DFT results

Compound  Case  Method  Remark  Result
a-SiO2 with 4.1 OH/nm²  reaction O-H* + Si(nPr)(OMe)3 → O-Si(nPr)(OMe)2* + MeOH (first ligand exchange), A = 1.45 nm² per surface cell  transition-state theory on ωB97M-V//r2SCAN+rVV10  r2SCAN+rVV10 missed its lab check on barriers; one patch of a glass that a learned potential made  log₁₀ of the first-order rate constant for reaction from the adsorbed state, in s⁻¹, at 100 °C -6.9; log₁₀ of the first-order rate constant for reaction from the adsorbed state, in s⁻¹, at 200 °C -2.8; log₁₀ of the first-order rate constant for reaction from the adsorbed state, in s⁻¹, at 300 °C -0.1; log₁₀ of the first-order rate constant for reaction from the adsorbed state, in s⁻¹, at 400 °C 1.8
Si(100)-(2×1), with one H on each dimer atom  reaction Si-H* + Hf(NEtMe)4 → Si-NEtMe* + HfH(NEtMe)3 (ligand's swap with surface hydrogen), 1.18 nm² cell  transition-state theory on r2SCAN+rVV10  not checked against measurements; crowded by its periodic images; the products lie above the transition state  log₁₀ of the first-order rate constant for reaction from the adsorbed state, in s⁻¹, at 100 °C -0.1; log₁₀ of the first-order rate constant for reaction from the adsorbed state, in s⁻¹, at 200 °C 2.6; log₁₀ of the first-order rate constant for reaction from the adsorbed state, in s⁻¹, at 300 °C 4.4; log₁₀ of the first-order rate constant for reaction from the adsorbed state, in s⁻¹, at 400 °C 5.6
silicon (001) with a three-layer germanium overlayer and a clean (2×1) surface  reaction Si2H6(g) → SiH3* + SiH3* (dissociative adsorption; the two halves go to the two atoms of one dimer) at whichever two nearby dimer atoms give the lowest path (bare Ge and bare Ge), A = 2.36 nm² per surface cell  transition-state theory on r2SCAN+rVV10  this method missed its lab check on barriers  log₁₀ of the first-order rate constant for reaction from the adsorbed state, in s⁻¹, at 800 °C 7.6; log₁₀ of the first-order rate constant for reaction from the adsorbed state, in s⁻¹, at 1000 °C 8.3
α-phase Al2O3(0001) surface after hydroxylation, with an areal density of bridging OH of 15.3 nm⁻²  reaction O-H* + AlH3(NEtMe2) → O-AlH2(NEtMe2)* + H2 (first ligand exchange), A = 1.37 nm² per surface cell  transition-state theory on r2SCAN+rVV10  this method missed its lab check on barriers  log₁₀ of the first-order rate constant for reaction from the adsorbed state, in s⁻¹, at 100 °C 5.0; log₁₀ of the first-order rate constant for reaction from the adsorbed state, in s⁻¹, at 200 °C 6.6; log₁₀ of the first-order rate constant for reaction from the adsorbed state, in s⁻¹, at 300 °C 7.7; log₁₀ of the first-order rate constant for reaction from the adsorbed state, in s⁻¹, at 400 °C 8.4
hydroxylated m-HfO2(-111) (2.3 terminal OH nm⁻², 2.3 bridging OH nm⁻²)  reaction O-HfI3* + H2O → O-HfI2(OH)* + HI (co-reactant's ligand exchange; following O-H* + HfI4 → O-HfI3* + HI; the grafted Hf is bonded to two O and one OH of the surface), A = 1.31 nm² per surface cell  transition-state theory on ωB97M-V//r2SCAN+rVV10  r2SCAN+rVV10 missed its lab check on barriers; the barrier may be largely the molecule's release from another site; the products lie above the transition state  log₁₀ of the first-order rate constant for reaction from the adsorbed state, in s⁻¹, at 100 °C -4.2; log₁₀ of the first-order rate constant for reaction from the adsorbed state, in s⁻¹, at 200 °C -0.4; log₁₀ of the first-order rate constant for reaction from the adsorbed state, in s⁻¹, at 300 °C 2.1; log₁₀ of the first-order rate constant for reaction from the adsorbed state, in s⁻¹, at 400 °C 3.8
hydrogen-terminated germanium (110) with one Ge-H bond per top-layer atom  etch step (*Ge)(*GeH)GeF2 + HF(g) + H2O(g) → (*Ge)GeF3 + *GeH2 + H2O(g) (HF breaking the Ge-Ge chain bond, with H2O as the proton's relay; once the site has reacted with 1 HF), simulation cell of 1.36 nm²  transition-state theory on HSE06-D3(BJ)//r2SCAN+rVV10 with a ωB97M-V cluster correction  r2SCAN+rVV10 missed its lab check on barriers  base-10 logarithm of the first-order rate constant in s⁻¹ for reaction of the adsorbed reactant at 25 °C -18.7; base-10 logarithm of the first-order rate constant in s⁻¹ for reaction of the adsorbed reactant at 250 °C -5.9; base-10 logarithm of the first-order rate constant in s⁻¹ for reaction of the adsorbed reactant at 600 °C 0.9
H-terminated Si(001)-(2×1) with a single Ga atom as the dimer partner of the first atom  reaction H* + H* → H2(g) (recombinative desorption) at neighbouring atoms of two dimers in one row (Si-H and Si-H), Ga with no H attached, in-plane cell area 2.36 nm2  transition-state theory on rev-vdW-DF2//r2SCAN+rVV10  r2SCAN+rVV10 missed its lab check on barriers  lg(k/s⁻¹) at 400 °C -0.7; lg(k/s⁻¹) at 600 °C 2.8; lg(k/s⁻¹) at 800 °C 5.0; lg(k/s⁻¹) at 1000 °C 6.4
bare Cu(111)  reaction F* + H* → HF (ligand's removal by adsorbed hydrogen; following HF → F* + H*), 0.88 nm² cell  transition-state theory on RPBE//r2SCAN+rVV10  not checked against measurements  lg(k/s⁻¹) at 100 °C 1.9; lg(k/s⁻¹) at 200 °C 4.5; lg(k/s⁻¹) at 300 °C 6.3; lg(k/s⁻¹) at 400 °C 7.5
β-Si3N4(10-10) (NH2: 4.5 nm⁻², NH: 4.5 nm⁻²)  etch step (*N)3Si(NH2) + HF(g) + HF(g) → (*N)2SiF(NH2) + *NH + HF(g) (HF breaking the Si-N back bond, with a second HF as the proton's relay), simulation cell of 1.32 nm²  transition-state theory on RPBE//r2SCAN+rVV10  r2SCAN+rVV10 missed its lab check on barriers; a higher saddle may lie on the way; a lower adsorbed state, with the proton already passed, may exist; a lower path may exist; a proton is already shared or passed in the adsorbed state; the saddle covers only a later part of the step  base-10 logarithm of the first-order rate constant in s⁻¹ for reaction of the adsorbed reactant at 25 °C -20.7; base-10 logarithm of the first-order rate constant in s⁻¹ for reaction of the adsorbed reactant at 250 °C -6.1; base-10 logarithm of the first-order rate constant in s⁻¹ for reaction of the adsorbed reactant at 600 °C 1.7
bare Ru(0001) facet  reaction OMe* → H2C=O* + H* (ligand's decomposition on a metal; following MeOH → OMe* + H), A = 1.01 nm² per surface cell  transition-state theory on RPBE//r2SCAN+rVV10  -  lg(k/s⁻¹) at 100 °C 3.6; lg(k/s⁻¹) at 200 °C 5.5; lg(k/s⁻¹) at 300 °C 6.8; lg(k/s⁻¹) at 400 °C 7.7
fluorinated ZnO(10-10) in the wurtzite structure, 11.9×10¹⁴ F/cm²  ligand transfer F* + AlCl(CH3)2 → Cl* + AlF(CH3)2, which hands Cl to a top Zn atom (originally bonded to 4 F and 1 O), surface area of 1.34 nm² per cell  transition-state theory on RPBE//r2SCAN+rVV10  r2SCAN+rVV10 missed its lab check on barriers; a higher saddle may lie on the way; a lower path may exist; the products lie above the transition state; the surface is metastable, as it has a lower form  log10 of the first-order rate constant in s⁻¹ for reaction of the adsorbed reactant at 150 °C 7.9; log10 of the first-order rate constant in s⁻¹ for reaction of the adsorbed reactant at 250 °C 8.8; log10 of the first-order rate constant in s⁻¹ for reaction of the adsorbed reactant at 350 °C 9.4
otherwise clean Si(001)-2×1 with one C atom substituted at the nearest equivalent top-layer site that is not bonded to the site  reaction SiH2Cl* → SiH2* + Cl* (decomposition of an adsorbed fragment; the group's Cl moves to a surface Si atom that is three or more bonds from its site, and its Si atom bonds to a surface Si atom that is two bonds from its site) at the two atoms of one dimer (Si-SiH2Cl and Si-Cl), A = 2.36 nm² per surface cell  transition-state theory on HSE06-D3(BJ)//r2SCAN+rVV10  r2SCAN+rVV10 missed its lab check on barriers; a state with two lone dangling bonds may have a lower, spin-polarized form  lg(k/s⁻¹) at 400 °C 7.4; lg(k/s⁻¹) at 600 °C 8.4; lg(k/s⁻¹) at 800 °C 9.1; lg(k/s⁻¹) at 1000 °C 9.5